{"compound": "lone Al adatom at a square-microfaceted A step on Ru(0001)", "method": "PBEsol", "remark": "the same calculation in r2SCAN+rVV10 missed its lab check on metal adatoms", "energy change on adsorbing a free atom at the step's foot (negative if bound) [eV]": -5.625}
{"compound": "dehydrated amorphous SiO2 with strained, exposed Si sites and 1.4 free OH/nm²", "system": "O atom (bonded to H and O, and to Si of the surface; donating an H bond to O) of intact adsorbed H2O2, adsorbed at an areal density of 0.69/nm²", "method": "r²SCAN ΔSCF on r²SCAN+rVV10 geometries", "remark": "not checked against measurements; one small patch, and a learned potential made the glass; the surface is metastable, as it has a lower form; less sure, as electrons probably drifted into a level that the hole pulls down", "ΔBE(O 1s) vs. O bonded to H and O in H2O2(g) [eV]": 0.77, "final-state (screening) part of the O 1s shift (relative to O bonded to H and O in gaseous H2O2) [eV]": -1.77}
{"compound": "reaction Ti(CH3CH(CH3)O)N* → TiN* + CH3CH(CH3)O* on N/Ti-terminated TiN(100)", "method": "harmonic transition-state theory on r²SCAN+rVV10//rev-vdW-DF2", "remark": "the same calculation in rev-vdW-DF2 missed its lab check on barriers", "lg(k_fwd/s⁻¹) at 200 °C": -5.8, "lg(k_fwd/s⁻¹) at 300 °C": -2.5, "lg(k_fwd/s⁻¹) at 400 °C": -0.3, "base-10 logarithm of the per-site reverse rate constant in s⁻¹ at 300 °C and unit coverages": 8.3}
{"compound": "breaking of the Si-O bond in Si(OH)3-OB(OH)3⁻ (a model cluster for borosilicate glass) by HF2⁻ in aqueous solution", "system": "1 M etchant, 3 more waters treated explicitly, associative channel", "method": "ωB97M-V/SMD//B3LYP-D4", "remark": "this method missed its lab check; continuum solvation is poor at so high a charge", "ΔGRC relative to isolated reactants (T = 25 °C) [kJ mol⁻¹]": 6.8, "relative Gibbs energy of TS1 (Si-F formation, 25 °C, separated reactants taken as zero) [kJ mol⁻¹]": 53.7, "Gibbs free energy of the intermediate (adduct) relative to the separated reactants at 25 °C [kJ mol⁻¹]": 43.5, "G(TS2) − ΣG(isolated reactants) for Si–O bond breaking with 2 H transfers at 25 °C [kJ mol⁻¹]": 56.3, "relative free energy of the product complex (PC) at 25 °C, with the sum of the isolated reactants set to zero [kJ mol⁻¹]": 4.8}
{"compound": "O⁻ production by DEA to gas-phase Ga(O)H with GaH as the neutral fragment", "method": "PBE0-D3(BJ)//ωB97X-D3(BJ)", "remark": "not checked against measurements", "thermochemical threshold Eth(0 K) [eV]": 2.83}
{"compound": "interstitial N at the Σ3 (112)[1-10] symmetric tilt grain boundary in CsCl-type RuAl", "system": "1.15 solute atoms per nm²", "method": "r2SCAN", "remark": "not checked against measurements", "segregation energy at the most favorable site relative to the corresponding bulk RuAl site, negative if segregating [eV]": -1.01}
{"compound": "third intermediate in the aqueous cleavage of the Si-Si bond of SiH-Si across the dimer of a nine-atom cage cut from Si(100) and capped with H (a cluster model of silicon) by F⁻", "system": "3 further explicit waters, etchant at 1 mol/L, associative path; at this point: with the bond broken and a new group on the center", "method": "B3LYP-D4/C-PCM", "Si–Si_LG distance (LG: leaving group) [Å]": 4.577}
{"compound": "fluorinated bixbyite Y2O3(111), with 9.3 F per nm²", "system": "surface F atom (bonded to 3 Y; 0.3 Å below the surface's top heavy atom; one of 15 alike)", "method": "r²SCAN on r²SCAN+rVV10 geometries", "remark": "one of several forms of this termination", "atoms-in-molecules (AIM) charge on F in the ground state [e]": -0.84, "Bader charge on core-ionised F, counting the hole's positive charge [e]": -0.04, "max–min spread in initial-state F 1s chemical shifts among like atoms [eV]": 0.86}
{"compound": "a-InGaZnO4 at a low density of 5.53 g/cm³", "system": "O atom (bonded to 1 In and 2 Ga; 2.76 Å from the defect) at an O vacancy (charge 0; the missing O was bonded to 2 In, 1 Ga and 1 Zn; nearest metals Ga at 1.4 Å, Zn at 1.6 Å, In at 2.5 Å, In at 2.9 Å and Ga at 3.1 Å)", "method": "r2SCAN", "remark": "not checked against measurements; a learned potential made the glass; with the core hole its sign may differ", "O 1s XPS binding energy shift (initial-state approximation) referenced to the mean of all O sites in the defect-free film [eV]": 0.19, "initial-state ΔBE(O 1s) vs. the same atom without the defect [eV]": -0.29}
{"compound": "amorphous In-Ga-Zn-O (In:Ga:Zn = 3:1:2)", "system": "In atom (neighbours O at 2.14, 2.15, 2.23, 2.27, 2.28 and 2.29 Å; nearest metal In at 3.16 Å; 4.65 Å from the defect) at interstitial H (charge 0; as H on metal; nearest metals In at 2.4 Å, Zn at 2.7 Å, Zn at 2.8 Å, Zn at 3.0 Å and In at 3.1 Å)", "method": "HSE06 on r²SCAN geometries", "remark": "a learned potential made the glass; the structure isn't a minimum in HSE06; this form is never the stable one in HSE06", "s-projected atomic spin population (PAW sphere) [electrons]": 0.001, "on-site p spin magnetisation within the PAW radius [electrons]": 0.002, "nd↑ − nd↓ in the atom's PAW sphere [electrons]": 0.001}
{"compound": "reaction AlH2(Cp)* → AlH2* + (Cp)* on Al/Ir-terminated IrAl(110)", "method": "r²SCAN+rVV10//rev-vdW-DF2", "remark": "this method puts whole depositions too far uphill; a bond is so stretched that an adsorbate may be little more than its pieces", "energy change of the surface reaction, each species adsorbed on its own [eV]": 0.38}
{"compound": "reaction Rh(Cp)* + H* → Rh* + CpH* on Al/Rh-terminated RhAl(110)", "method": "rev-vdW-DF2", "remark": "this method missed its lab check; the saddle has no imaginary mode on a rigid slab; the saddle is only one stage's, and another may be higher; DFT didn't follow the whole path", "Ea relative to separately adsorbed reactants [eV]": 1.90}
{"compound": "surface reaction RhCl(PF3)2_ads → Rh(PF3)2_ads + Cl_ads on Rh(111) with 3.8 × 10¹⁴ cm⁻² of preadsorbed NH", "system": "lateral cell area: 1.57 nm²", "method": "harmonic transition-state theory on r²SCAN+rVV10//rev-vdW-DF2", "remark": "the same calculation in rev-vdW-DF2 missed its lab check on clean surfaces' barriers; it may split as it lands; the slab's lower magnetic state isn't used; may be too fast, as any rise to the separated fragments isn't counted", "lg(k_fwd/s⁻¹) at 200 °C": 8.7, "lg(k_fwd/s⁻¹) at 300 °C": 9.4, "lg(k_fwd/s⁻¹) at 400 °C": 10.0}
{"compound": "monoclinic HfO2", "space_group": "P21/c", "system": "N on O's site next to a vacancy of O, charge 0, spin 1/2, on the O site with 4 Hf at a mean 2.20 Å and the O site with 3 Hf at a mean 2.08 Å, about C1 symmetry, nucleus: Hf with 5 O at 2.05 to 2.25 Å and 1 N at 2.08 Å, 3.44 Å from the atom with the most spin", "method": "HSE06", "Voronoi spin population of the atom [electrons]": 0.172, "s-projected spin magnetization within the atom's PAW sphere [electrons]": 0.001, "spin-up minus spin-down p occupation in the atom's PAW sphere [electrons]": 0.004, "atomic d spin population ρd (PAW sphere) [electrons]": 0.077}
{"compound": "Si–H bond-breaking reaction of the model silicon cluster SiH(SiH3)2-H with OH⁻ in water", "system": "1 M etchant, 4 more waters treated explicitly, associative channel", "method": "ωB97M-V/SMD//B3LYP-D4", "remark": "this method missed its lab check", "electronic energy of the reactant complex relative to the isolated reactants [kJ mol⁻¹]": -22.7, "electronic energy change from the separated reactants to the first transition state (forming the Si-O bond) [kJ mol⁻¹]": -16.4, "ΔE_elec of the first intermediate (adduct) vs. separated reactants [kJ mol⁻¹]": -26.1, "TS2 electronic energy (Si-H bond breaks, vs. free reactants) [kJ mol⁻¹]": 10.7, "E_elec rel. to isolated reactants (2nd intermediate, bond broken, new group on centre) [kJ mol⁻¹]": 8.7, "electronic energy of the third saddle point (H transfer) relative to the separated-reactant limit [kJ mol⁻¹]": 9.0}
{"compound": "C2H6* → C2H5* + H* on Al/Sc-terminated Al3Sc(111)", "method": "harmonic transition-state theory on r²SCAN+rVV10//rev-vdW-DF2", "remark": "the same calculation in rev-vdW-DF2 missed its lab check on barriers", "lg(k_fwd/s⁻¹) at 200 °C": -0.7, "lg(k_fwd/s⁻¹) at 300 °C": 1.5, "lg(k_fwd/s⁻¹) at 400 °C": 3.1, "base-10 logarithm of the per-site reverse rate constant in s⁻¹ at 300 °C and unit coverages": 2.3, "log10 of the reaction probability per incident gas molecule at 300 °C": -10.3}
{"compound": "Si(100)-(2×1), with one OH and one H on each dimer, and every OH on the same side of the row", "system": "band of the N-C stretch of CH3 bonded to N (mixed with the N-C stretch of CH2 bonded to C and N; skeletal bend at Hf bonded to three N and O; the higher in wavenumber of 2 such; 2 modes per cell) at the reacting site after the step O-H* + Hf(NEtMe)4 → O-Hf(NEtMe)3* + HNEtMe, 1.2 nm² cell", "method": "PBEsol", "remark": "not checked against measurements; the product may have lower forms; rough, from few k-points", "integrated IR absorption intensity per cell, summed over both in-plane polarisations [km/mol]": 58}
{"compound": "Al(CH3)Cl2 on Cu(111)", "method": "rev-vdW-DF2", "ΔE_ZPE upon adsorption [eV]": 0.01, "total net Bader charge summed over the adsorbate atoms [e]": 0.02, "adsorption-induced work function change at a coverage of one adsorbate per 0.9 nm² [eV]": 0.09, "highest harmonic vibrational frequency of the adsorbate [1/cm]": 3022}
{"compound": "CoCp(CO)2 adsorbed on Mo(110), with half a layer of O in threefold hollows (2×1)", "system": "adsorbed as the whole molecule, 0.89 per square nanometre", "method": "vdW-DF2", "shortest bond from adsorbate C to surface Mo [Å]": 2.25}
{"compound": "amorphous In2O3", "system": "O atom (of a hydroxyl; neighbours In at 2.24 Å (which has 6 O), In at 2.26 Å (6 O), In at 2.27 Å (6 O); H at 0.996 Å; 1.0 Å from the defect) at interstitial H (charge -1; as a hydroxyl; nearest metals In at 2.9 Å, In at 2.9 Å, In at 2.9 Å, In at 3.0 Å and In at 3.0 Å)", "method": "LAK on r²SCAN geometries", "remark": "such values missed their lab check; a learned potential made the glass; it may ionize in a larger cell; metals trap two of the electrons, and in HSE06 such forms are almost never as stable as charge +1; includes a lasting rearrangement of the glass", "¹⁷O QCC (C_Q) [MHz]": -5.11, "quadrupolar asymmetry": 0.15}
{"compound": "unimolecular decomposition of IrO3(g) to IrO2(g) and O(g)", "method": "PBE0-D3(BJ)//ωB97X-D3(BJ)", "remark": "not checked against measurements", "0 K bond dissociation energy [eV]": 4.39}
{"compound": "hydroxylated monoclinic ZrO2(-111) facet bearing 4.5 bridging OH groups per square nanometer", "system": "reaction O-[C4H12NSi]* + Zr(NMe2)4 → O-Zr(NMe2)3* + [C4H12NSi]NMe2* (Zr(NMe2)4 = tetrakis(dimethylamido)zirconium) at a full inhibitor layer of bis(dimethylamino)dimethylsilane (bound by SiMe2(NMe2)2 + H* → SiC4H12N* + C2H7N; 2.3 per nm²), in-plane cell area 1.33 nm², pressure of the gas 10 Pa", "method": "transition-state theory on optB88-vdW//r²SCAN+rVV10", "remark": "not checked against measurements; from a constrained structure, not a true saddle; the final products' energy is unknown; the reference layer relaxed to a lower form; with estimated vibrations", "log10(net TOF / s⁻¹) at 150 °C, without competing reactions": -47.1, "log10(net TOF / s⁻¹) at 250 °C, without competing reactions": -39.7, "log10(net TOF / s⁻¹) at 350 °C, without competing reactions": -34.6}
{"compound": "hydrogen interstitial defect in a-Ga-Zn-O, Ga/Zn = 1/5", "system": "EF at CBM, ½H2 as reference state, 150-atom structure no. 7", "method": "HSE06", "remark": "a learned potential made the glass; not checked against measurements; includes a lasting rearrangement of the glass", "minimum formation energy across sites in the -1 charge state (O–H configuration with two electrons trapped nearby) [eV]": -0.08}
{"compound": "breaking of the Si-O bond in a cluster model of SiO2, Si(OH)3-OSi(OH)3, on reaction with OH⁻ in the aqueous phase", "system": "1 M etchant, 6 more waters treated explicitly, associative channel", "method": "r²SCAN-D4/SMD//B3LYP-D4", "remark": "this method missed its lab check; the change with temperature is unreliable", "log10 of the Eyring rate constant per bond (s⁻¹) at 80 °C and 1 M etchant": 3.4}